Computed values

Formula, Symmetry, System, Theory, Remark, Result
gaseous IrCp(PMe3), -, name: (cyclopentadienyl)(trimethylphosphine)iridium, r²SCAN-D4//ωB97X-D3(BJ), "the singlet is spin-contaminated, so the true gap is probably about twice this", S–T gap E_singlet − E_triplet (without ZPVE) 0.20 eV
Ru (ruthenium), No. 194, "cleavage through a sheet of Al on Ru sites in the (0001) plane, 1 Al per 4 primitive in-plane unit cells (planar density 3.95 × 10¹⁴ cm⁻²), electrically neutral cell, fracture plane between layers initially 2.13 Å apart", r²SCAN, -, maximum local magnetic moment at a rigid opening of 0.45 Å 0.28 μ_B; maximum local magnetic moment at a rigid opening of 0.53 Å 0.33 μ_B; maximum local magnetic moment at a rigid opening of 0.65 Å 0.38 μ_B; maximum local magnetic moment at a rigid opening of 0.9 Å 0.42 μ_B; maximum local magnetic moment at a rigid opening of 1.4 Å 0.48 μ_B; maximum local magnetic moment at a rigid opening of 2.2 Å 0.55 μ_B